DFT results

Within HSE06 ΔSCF on r2SCAN+rVV10 geometries, a surface C atom (bonded to 3 H, and to Cl of the adsorbate; 0.4 Å below the adsorbate-free surface's top heavy atom) beside reacted ClF3 (split into CH3Cl (with CH3 from the slab, with no bond to the surface), CH3F (with CH3 from the slab, with no bond to the surface) and 2 × F (on Si)) on α-cristobalite SiO2(101) surface with 2.4 OSi(CH3)3 and 2.4 OH groups per nm² (surface coverage 0.61 nm⁻²) (remark: its lab check passed, but had no case like this; one of several forms of this termination; other products may be lower) is found to have a C 1s binding energy (referenced to the vacuum level of the adsorbate-free surface, calibrated to one measured line) of 290.91 eV.